Calculated properties

According to MACE-MPA-0 (machine-learned potential), a (100)-oriented W2Co2BAs surface (Pmn21) (3.4 Å thick) has a surface energy of 2.24 J/m^2.